Calculated properties

Calculations on the initial uptake of tricarbonyl(trimethylenemethane)ruthenium with no inhibitor on TiN(111), with a full layer of F in the places of the next N versus amorphous SiO2 with 4.1 OH per nm² (precursor supplied at 10 Pa) with transition-state theory on optB88-vdW//r2SCAN+rVV10 (no better than guessing on published processes) (remark: r2SCAN+rVV10 missed its lab check on sticking probabilities; first steps on ideal surfaces, not a film's selectivity; one patch of a glass that a learned potential made; the limits are for a further step that takes 1 s or no time; the reference surface relaxed to a lower form; the slab has a lower form; this approach missed its lab check on selectivity; uptake on F-covered TiN may be too high) yield a lower limit of log10 of the uptake rate on F-covered TiN over that on SiO2 (250 °C) of -11.2, a lower limit of log10 of the uptake rate on F-covered TiN over that on SiO2 (350 °C) of -9.0, a upper limit of log10 of the uptake rate on F-covered TiN over that on SiO2 (250 °C) of -9.0 and a upper limit of log10 of the uptake rate on F-covered TiN over that on SiO2 (350 °C) of -5.1.